Calculated properties

bulk solid CdF2 (Fm-3m), etch reaction CdF2(s) + 2 HCOOH(g) → Cd(HCOO)2(g) + 2 HF(g)
functional: r²SCAN+rVV10
overall reaction energy per atom removed: 2.45 eV

gaseous BH(tBu)2, name: bis(tert-butyl)borane
functional: ωB97X-D3(BJ)
Hirshfeld charge on the B atom: 0.15 e
Hirshfeld charge on the lone H on the central B: -0.07 e
Hirshfeld charge on each tert-butyl ligand: -0.04 e

sapphire (aluminium oxide), complex formed by Zn replacing Al and Zr replacing Al, charge +1, spin 1/2, about C1 symmetry, nucleus: Zr with 6 O at 1.96 to 2.19 Å, part of the defect, 4.28 Å from the atom with the most spin
functional: HSE06
remark: the isotropic part is numerically unsure by about 3 MHz; the isotropic part lacks core polarization
principal ⁹¹Zr hyperfine value (smallest in size): 0.39 MHz
principal ⁹¹Zr hyperfine value (middle in size): -0.46 MHz
principal ⁹¹Zr hyperfine value (largest in size): 0.52 MHz

BBr3 + GeH4 → BHBr2 + GeH3Br ligand-exchange transition state in the gas phase, S = 0 pathway
functional: ωB97X-D3(BJ)
Ge-Br distance (forming bond): 2.67 Å
Ge-Br Mayer bond order (forming bond): 0.43

(110)-oriented SrTiO3/SrZrO3 perovskite superlattice, alternating 3 and 1 cation planes, zero stress
functional: PBEsol
remark: not checked against measurements
energy relative to 0.75 perovskite SrTiO3 + 0.25 perovskite SrZrO3: 72.1 meV per formula unit

Si(SiH3)3-H + CH3COOOH reaction (Si-H oxidation in water, cluster model of Si), 3 extra explicit waters, c(etchant) = 1 mol/L, oxidation in one step
functional: PBE0-D3(BJ)/SMD//B3LYP-D4
remark: this method missed its lab check; another saddle is lower in this method
Gibbs energy barrier at 25 °C (largest rise from the reactants or any minimum reached first): 125.2 kJ/mol
log10 of the Eyring rate per bond in s⁻¹ (25 °C, 1 mol/L of etchant): -9.1

cristobalite-like GeSe2 (I-42d), Li on Ge's site
functional: G0W0 from r²SCAN + r²SCAN+rVV10 relaxation energies
remark: a charge may not be stable; not converged with the cell's size; not checked against measurements
transition level above valence band (+3/+2): 0.39 eV
transition level above valence band (+2/+1): 0.39 eV
transition level above valence band (+1/0): 0.85 eV
transition level above valence band (0/-1): 0.90 eV

metallic rhodium (Rh) (No. 225), shear plane (110), shear direction [1-10], remaining stresses zero
functional: r²SCAN
remark: run without spin, though a magnetic state lies lower at the highest stress
strain normal to the plane (at 1.4% shear strain): 0.0 %
strain normal to the plane (at 3.5% shear strain): 0.0 %
strain normal to the plane (at 7% shear strain): 0.0 %
strain normal to the plane (at 10.5% shear strain): 0.0 %
strain normal to the plane (at 14% shear strain): -0.1 %

aqueous conversion of [Ce(NCS)(H2O)7]²⁺ (dodecahedral, doublet, ligand bound by 1 N) to [Ce(NCS)(H2O)6]²⁺ (capped trigonal prismatic, doublet, ligand bound by 1 N), balanced by liquid water; ligand, in any protonation state: thiocyanate
functional: LC-ωPBE-D3(BJ)/SMD//B3LYP-D4 with no outer waters
remark: not checked against measurements
standard Gibbs energy change at 25 °C: 6.4 kJ/mol

H-passivated GaN(0001), except at the reaction site, reaction NH3(g) + C2H5* → NH2* + C2H6(g) (exchange with a surface group; the molecule's H atom bonds to the surface group's C atom, and the rest of the molecule stays on the surface) at a surface Ga atom, θ(H) = 3/4, H adsorbed on a neighbouring Ga atom, in-plane cell area 1.05 nm²
functional: ωB97M-V//r²SCAN+rVV10
remark: not checked against measurements
reaction energy (from the separated reactants to the adsorbed products, before desorption): -0.68 eV
desorption energy of the gaseous product: 0.11 eV

rhombohedral BaTiO3 (R3m), Mg on Ti's site
functional: DD-RSH-CAM
transition level above valence band (0/-2): 1.52 eV
transition level below conduction band (0/-2): 3.67 eV

Mn substituting for Al at the coincidence interface of Al3Sc(111) with Si-terminated 3C-SiC(111), substituting on the most open Al site, one solute atom per 1.16 nm², matched at 4:13 surface cells, rotated by 13.9°, SiC strained by 4.1% and 4.1%
functional: r²SCAN
remark: not checked against measurements; an idealized interface, with no sites tried inside the SiC
segregation energy from a substitutional site in bulk Al3Sc (negative if bound): -0.09 eV

amorphous indium gallium zinc oxide with an atomic ratio of In:Ga:Zn = 2:1:3, O atom (bonded to 1 In, 1 Ga and 2 Zn; 2.44 Å from the defect) at an O vacancy holding two H (charge 0; as two H on metals; the missing O was bonded to 3 In and 1 Zn; nearest metals In at 2.0 Å, In at 2.1 Å, Zn at 2.5 Å, In at 2.6 Å and Zn at 3.2 Å)
functional: HSE06 on r²SCAN geometries
remark: such values missed their lab check; a learned potential made the glass
quadrupole coupling C_Q of ¹⁷O: 1.96 MHz

amorphous Ti42Si8N50 with one Ti atom replaced by K, site average
functional: r²SCAN
remark: not checked against measurements; a learned potential made the glass
substitution energy (against bulk K and bulk Ti): 3.20 eV

all-amorphous HfO2-on-In3GaZn2O8 stack, O atom (bonded to 3 Hf at 2.03 to 2.12 Å; 2.4 Å from the defect's centre; 3.2 Å into the amorphous HfO2 from the interface) at an O vacancy (charge 0; 5.5 Å into the amorphous HfO2 from the interface) in a stack
functional: HSE06 ΔSCF
remark: atoms' shifts narrowly missed their lab check; one small model of the interface
core-level O 1s binding-energy shift (relative to the same atom without the defect): 0.01 eV

Ru(tmm)(CO)3 adsorbed on Al-terminated RuAl(100) precovered with 5.0 C2H5 per nm², 1.61 nm² cell, tmm: trimethylenemethane
functional: rev-vdW-DF2
remark: this method missed its lab check on clean surfaces
adsorption energy (negative if bound): -0.35 eV